Calculated properties

Nb (Fddd), at 6 GPa / hybrid DFT (HSE06) / calculated band gap: 0.00 eV [observed: Nb (phase not stated) at ambient pressure: band gap = 0 eV (a metal, no gap)]